Calculated properties

When a defect pair of substitutional iron on the gallium site and substitutional oxygen on the nitrogen site in wurtzite GaN (charge +1, spin 5/2, about Cs symmetry, nucleus: Ga with 4 N at 1.94 to 1.95 Å, 3.2 Å from the atom with the most spin, mean of 2 alike) is calculated with DD-PBE0 on HSE06 geometries (remark: the isotropic part lacks core polarization), the isotropic ⁶⁹Ga hyperfine coupling a is 7.21 MHz and the axial ⁶⁹Ga hyperfine coupling b (A∥ = a + 2b) is 1.23 MHz.